At the r2SCAN level, Hf2FeCu in P4/mmm shows an E_form of -0.10 eV per atom.
At the PBEsol level, Zn2Sn2SSeTe2 in #160 shows an E_form of -0.30 eV per atom.